DFT results

am-SiO2 with a surface F concentration of 4.1 at./nm², C atom (bonded to H and 2 N; C-N 1.31 to 1.36 Å) of intact adsorbed 1,2,4-triazole, coverage 0.69 per nm² by r2SCAN on r2SCAN+rVV10 geometries (remark: one small patch, and a learned potential made the glass; the surface is metastable, as it has a lower form) → C Bader charge (ground state) 1.07 e, q_Bader(C) with the core hole (hole charge included) -0.18 e, Bader electron gain ΔN of the adsorbate in response to core ionization (overestimates the transferred charge) 0.10
a shorted capacitor of polar (Pca21) ZrO2 (001) between Ti-ended TiN(111) electrodes, 8 cation planes thick, rock-salt TiN strained to fit the film, abrupt single-domain model, polarization counted from cubic fluorite, with 1/2 O added and 1/2 H added for each outermost cation at its top interface, polarized toward the top interface, planes counted from the interface that the polarization points away from by r2SCAN+rVV10 (remark: not checked against measurements) → DOS(E_F) of cation plane 1 0.25 per eV per cation, DOS(E_F) of cation plane 2 0.017 per eV per cation, DOS(E_F) of cation plane 3 0.0021 per eV per cation, DOS(E_F) of cation plane 4 0.00027 per eV per cation, DOS(E_F) of cation plane 5 0.00033 per eV per cation, DOS(E_F) of cation plane 6 0.0034 per eV per cation
clean (110) surface of In0.5Ga0.5As, O atom (bonded to C) of intact adsorbed CO, coverage 0.69 per nm² by r2SCAN on r2SCAN+rVV10 geometries (remark: the alloy is an ordered stand-in; less sure, as electrons probably drifted into a level that the hole pulls down) → q_Bader(O) with the core hole (hole charge included) -0.69 e, Bader electron gain ΔN of the adsorbate in response to core ionization (overestimates the transferred charge) 0.81
SiH(NMe2)3 adsorbed on bare InP(110), coverage 0.68 per nm², intact by rev-vdW-DF2//r2SCAN+rVV10 (remark: the same calculation in r2SCAN+rVV10 missed its lab check) → ΔE_ads (negative means binding) -0.89 eV
diamond cubic Si (Fd-3m), In on Si's site next to S on Si's site, net spin 0 μB at charge +1 and 1 μB at charge 0 by HSE06 (remark: such values missed their lab check) → emission FWHM at 0 K for electron capture in charge state +1 0.06 eV, luminescence band width at 0 K for capture of a hole by the defect with charge 0 0.07 eV
Ta5N6 (P6_3/mcm, no. 193), F_i diffusion by PBEsol on rescaled r2SCAN geometries (remark: not checked against measurements; the real crystal is probably full of vacancies, unlike this ideal one) → 3D migration energy barrier E_m without zero-point correction 3.84 eV, ZPE-corrected 3D migration barrier (ZPE from r2SCAN) 3.84 eV
monoclinic ZrO2, O-site Cl next to an O interstitial, charge -2, spin 1/2, on the O site with 3 Zr at a mean 2.09 Å, about C1 symmetry, nucleus: Zr with 6 O at 2.11 to 2.28 Å and 1 Cl at 2.48 Å, with the most spin by PBEsol on HSE06 geometries (remark: not checked against measurements) → e²qQ/h (⁹¹Zr) -24.2 MHz
Zr(NEtMe)4 adsorbed on fluorinated bixbyite Y2O3(111), with 3.1 bridging F per nm², coverage 0.52 per nm², intact by RPBE-D3//r2SCAN+rVV10 (remark: not checked against measurements) → ΔE_ads (negative means binding) -1.86 eV
GeSe2 glass, one N2 molecule, at one cell's bottleneck, centred 2.02 Å from the nearest atom of the undisturbed glass, closest contact N to Se 3.01 Å by rev-vdW-DF2 on r2SCAN+rVV10 geometries (remark: not checked against measurements; a learned potential made the glass) → E_TS − E_gas for permeation (TS: highest point of the easiest path through the glass, gas: free-gas reference state) 0.70 eV, energy barrier for diffusion along the easiest path through the glass (highest point minus lowest-energy site) 0.83 eV
copper interstitial close to the SiO2/Si3N4 interface, 0.5 Å into the amorphous SiO2 from interface 2, bonded to 2 N + 2 O at charge +2, bonded to 1 N + 1 O + 2 Si at charge -1 by r²SCAN (remark: one site in one model; a metastable level in HSE06; not converged with the cell's size; the same calculation in HSE06 missed its lab check) → thermodynamic transition level ε(0/-1) relative to the valence band maximum of amorphous Si3N4 2.27 eV
bixbyite In2O3, In-site Ga next to an In-site vacancy, on the In site with 6 O neighbours at a mean 2.19 Å and the In site with 6 O neighbours at a mean 2.19 Å, net spin 3 μB at charge +2 and 2 μB at charge +1 by HISS (remark: the same atoms are lower as another defect) → generalised configuration coordinate offset ΔQ between the +2 and +1 charge states 3.08 amu^½ Å, largest atom displacement on changing charge state, +2/+1 0.17 angstrom
Cl-covered Pd(111) (1.0 Cl atoms per nm² on the terrace), etch step *Pd + *Cl → PdCl(g) (the Pd is an adatom, and takes Cl from the terrace), 1.05 nm² cell by RPBE//r2SCAN+rVV10 (remark: not checked against measurements; its electronic state is in doubt; the open-shell product is less sure; the saddle may be that of another motion) → E_a,overall (largest rise from any state to a later one, incl. desorption) 1.84 eV
an extra Mn atom in amorphous InGaZnO4, charge +3, Fermi level at mid-gap, mean over cells' lowest sites by DD-PBE0 on r2SCAN geometries (remark: not checked against measurements; a learned potential made the glass) → solution energy referenced to the isolated Mn atom -7.17 eV
a bilayer of GaSe-type Ga2SSe (Se-Ga-Ga-S from the bottom) on PtSe2 in AbC CbbC stacking, sites lettered from the bottom, anions in capitals, strained to a common lattice by HSE06-D3(BJ) on r2SCAN+rVV10 geometries (remark: not checked against measurements; rough at this method's coarser settings) → potential step ΔV (upper minus lower vacuum) -165.6 mV
SrF2(111), reaction Sr* + F* + CF3COOH(g) → Sr(CF3COO)* + HF(g) at a top Sr atom (originally bonded to 7 F), 1.29 nm² cell by ωB97M-V//r2SCAN+rVV10 (remark: not checked against measurements) → reaction energy of the ligand's uptake -0.15 eV
ordered Hf0.5Zr0.5O2 (Pc, no. 7), Hf-site W next to a H interstitial defect, net spin 1 μB at charge -2 and 0 μB at charge -3, in a metastable form at charge -3 by r²SCAN (remark: the host also self-traps holes; such energies were too low in their lab check) → vertical emission energy for radiative capture of a hole by the defect in charge state -3 3.79 eV